Calculated properties

Within ωB97M-V/SMD//B3LYP-D4 with no outer waters, [Ge(C4H3O5)(OH)3]²⁻(aq) (trigonal bipyramidal, singlet, ligand bound by 1 alcohol O and 1 carboxyl O; ligand, in any protonation state: L-malate) is found to have a Wiberg bond order from Ge to the ligand's alcohol O of 0.67, a Ge–O(carboxyl) Wiberg bond index of 0.38, a smallest Wiberg bond order among the Ge–OH bonds of 0.65 and a maximum Ge–OH Wiberg bond index of 0.72.